Formula; Symmetry; Method; Net magnetic moment [μB per atom]
trigonal Mg11Cu2S12; No. 164; DFT-r2SCAN; 0.00